PBEsol on HSE06 geometries predicts that Hf-site vanadium in zircon-type HfSiO4 (charge -2, spin 3/2, about C2v symmetry, nucleus: V with 6 O at 2.12 to 2.22 Å, part of the defect and with the most spin) (remark: not checked against measurements) has a ⁵¹V quadrupolar coupling constant of 2.70 MHz.

PBEsol on HSE06 geometries gives Si-site vanadium next to a native C interstitial in 4H-SiC in P63mc, hexagonal (4H polytype, charge 0, spin 1/2, on the quasi-cubic site of Si, about Cs symmetry, nucleus: V with 5 C at 1.87 to 2.04 Å, part of the defect and with the most spin) (remark: not checked against measurements) a ⁵¹V quadrupolar coupling constant of 7.27 MHz.

DFT-HSE06 predicts that Zr-site vanadium in baddeleyite (ZrO2) (charge 0, spin 1/2, about C1 symmetry, nucleus: V with 6 O at 1.76 to 2.35 Å, part of the defect and with the most spin) (remark: not checked against measurements) has a ⁵¹V quadrupolar coupling constant of -10.2 MHz and a η of 0.48.

DFT-HSE06 gives Ti-site vanadium in anatase (TiO2) (charge 0, spin 1/2, about Cs symmetry, nucleus: V with 6 O at 1.77 to 2.08 Å, part of the defect and with the most spin) (remark: not checked against measurements) a ⁵¹V quadrupolar coupling constant of -6.39 MHz and a η of 0.05.